Calculated properties

According to DFT-PBEsol, CoCd<sub>4</sub> in #87 has a stiffness matrix element C33 of 138.0 GPa, a stiffness matrix element C44 of 50.67 GPa, a Poisson's ratio (Hill) of 0.364, a longitudinal sound velocity v<sub>l</sub> (polycrystalline) of 3.240 km/s, a transverse acoustic velocity v<sub>T</sub> in polycrystalline form of 1.499 km/s and a θ<sub>D</sub> from elastic constants of 191.5 K. At the hybrid DFT (HSE06) level, TiBaAs<sub>2</sub> in #194 shows a stiffness matrix element C33 of 132.3 GPa, a stiffness matrix element C44 of 53.08 GPa, a Poisson's ratio (Hill) of 0.260, a longitudinal sound velocity v<sub>l</sub> (polycrystalline) of 4.564 km/s, a transverse acoustic velocity v<sub>T</sub> in polycrystalline form of 2.598 km/s and a θ<sub>D</sub> from elastic constants of 296.5 K. At the HISS level, Al<sub>3</sub>Rh<sub>2</sub>Ti in #123 shows a stiffness matrix element C33 of 216.1 GPa, a stiffness matrix element C44 of 134.3 GPa, a Poisson's ratio (Hill) of 0.257, a longitudinal sound velocity v<sub>l</sub> (polycrystalline) of 6.863 km/s, a transverse acoustic velocity v<sub>T</sub> in polycrystalline form of 3.927 km/s and a θ<sub>D</sub> from elastic constants of 539.6 K. According to AM05, TiZnCu<sub>2</sub>S<sub>4</sub> in #121 has a stiffness matrix element C33 of 96.13 GPa, a stiffness matrix element C44 of 21.82 GPa, a Poisson's ratio (Hill) of 0.389, a longitudinal sound velocity v<sub>l</sub> (polycrystalline) of 5.086 km/s, a transverse acoustic velocity v<sub>T</sub> in polycrystalline form of 2.165 km/s and a θ<sub>D</sub> from elastic constants of 274.2 K. At the DFT-PBEsol level, Al<sub>3</sub>AgCo<sub>2</sub> in #123 shows a stiffness matrix element C33 of 160.0 GPa, a stiffness matrix element C44 of 86.46 GPa, a polarization-averaged intraband plasma energy of 4.435 eV, an ω<sub>p</sub> (basal plane) of 4.191 eV, a c-axis unscreened plasma energy of 4.887 eV and a bulk resistivity × MFP, directional mean of 12.34 10⁻¹⁶ Ω m². At the DFT-PBEsol level, Hf4PdCu in P4/mmm shows a stiffness matrix element C33 of 160.1 GPa, a stiffness matrix element C44 of 80.27 GPa, a polarization-averaged intraband plasma energy of 3.632 eV, an ω<sub>p</sub> (basal plane) of 4.017 eV, a c-axis unscreened plasma energy of 2.704 eV and a bulk resistivity × MFP, directional mean of 18.27 10⁻¹⁶ Ω m². At the DFT (r2SCAN) level, HgRu<sub>3</sub>SiGe in #139 shows a stiffness matrix element C33 of 279.6 GPa, a stiffness matrix element C44 of 61.78 GPa, a Poisson's ratio (Hill) of 0.334, a longitudinal sound velocity v<sub>l</sub> (polycrystalline) of 5.109 km/s, a transverse acoustic velocity v<sub>T</sub> in polycrystalline form of 2.549 km/s and a θ<sub>D</sub> from elastic constants of 350.9 K. At the DFT-PBEsol level, NiTiSrAs<sub>2</sub> in #119 shows a stiffness matrix element C33 of 86.34 GPa, a stiffness matrix element C44 of 28.79 GPa, a Poisson's ratio (Hill) of 0.306, a longitudinal sound velocity v<sub>l</sub> (polycrystalline) of 4.433 km/s, a transverse acoustic velocity v<sub>T</sub> in polycrystalline form of 2.342 km/s and a θ<sub>D</sub> from elastic constants of 289.4 K. According to optB88-vdW, MgGeTe<sub>2</sub> in #166 has a stiffness matrix element C33 of 83.59 GPa, a stiffness matrix element C44 of 40.25 GPa, a Poisson's ratio (Hill) of 0.241, a longitudinal sound velocity v<sub>l</sub> (polycrystalline) of 4.213 km/s, a transverse acoustic velocity v<sub>T</sub> in polycrystalline form of 2.461 km/s and a θ<sub>D</sub> from elastic constants of 267.6 K. According to vdW-DF-cx, CsBrI2 in R-3m has a stiffness matrix element C33 of 45.42 GPa, a stiffness matrix element C44 of 1.98 GPa, a Poisson's ratio (Hill) of 0.303, a longitudinal sound velocity v<sub>l</sub> (polycrystalline) of 2.010 km/s, a transverse acoustic velocity v<sub>T</sub> in polycrystalline form of 1.068 km/s and a θ<sub>D</sub> from elastic constants of 102.1 K. At the DFT-PBEsol level, Zr2N2O in I4/mmm shows a stiffness matrix element C33 of 273.8 GPa, a stiffness matrix element C44 of 17.57 GPa, a Poisson's ratio (Hill) of 0.386, a longitudinal sound velocity v<sub>l</sub> (polycrystalline) of 6.974 km/s, a transverse acoustic velocity v<sub>T</sub> in polycrystalline form of 3.006 km/s and a θ<sub>D</sub> from elastic constants of 389.0 K. According to DFT-PBEsol, Pd<sub>2</sub>Ta<sub>3</sub> in #139 has a stiffness matrix element C33 of 288.0 GPa, a stiffness matrix element C44 of 109.5 GPa, a polarization-averaged intraband plasma energy of 5.119 eV, an ω<sub>p</sub> (basal plane) of 5.701 eV, a c-axis unscreened plasma energy of 3.690 eV and a bulk resistivity × MFP, directional mean of 9.503 10⁻¹⁶ Ω m². According to DFT-PBEsol, Al<sub>2</sub>Ti<sub>2</sub>Zr in #127 has a stiffness matrix element C33 of 172.7 GPa, a stiffness matrix element C44 of 88.83 GPa, a Poisson's ratio (Hill) of 0.236, a longitudinal sound velocity v<sub>l</sub> (polycrystalline) of 6.858 km/s, a transverse acoustic velocity v<sub>T</sub> in polycrystalline form of 4.033 km/s and a θ<sub>D</sub> from elastic constants of 513.3 K. At the r2SCAN+rVV10 level, Ti3S3Se2Te in P3m1 shows a stiffness matrix element C33 of 40.24 GPa, a stiffness matrix element C44 of 12.13 GPa and a Poisson's ratio (Hill) of 0.229. At the DFT-PBEsol level, AuLa<sub>2</sub>CaSr in #123 shows a stiffness matrix element C33 of 54.52 GPa, a stiffness matrix element C44 of 11.07 GPa, a Poisson's ratio (Hill) of 0.335, a longitudinal sound velocity v<sub>l</sub> (polycrystalline) of 3.150 km/s, a transverse acoustic velocity v<sub>T</sub> in polycrystalline form of 1.570 km/s and a θ<sub>D</sub> from elastic constants of 153.7 K. According to DFT-PBEsol, PtAu<sub>2</sub>Sc<sub>3</sub> in #123 has a stiffness matrix element C33 of 160.2 GPa, a stiffness matrix element C44 of 52.56 GPa, a polarization-averaged intraband plasma energy of 5.394 eV, an ω<sub>p</sub> (basal plane) of 5.915 eV, a c-axis unscreened plasma energy of 4.159 eV and a bulk resistivity × MFP, directional mean of 9.711 10⁻¹⁶ Ω m².